Simulation summary

Within B3LYP-D4/C-PCM with no outer waters, the monoanion [TeF2(OH)3]⁻ in water solution (distorted square pyramidal, singlet) is found to have a minimum bond length r_min(Te–F) of 2.141 Å, a max. Te-F bond distance of 2.146 Å, a shortest bond distance r(Te–OH) of 1.985 Å and a longest Te–O(hydroxide) bond length of 2.057 Å.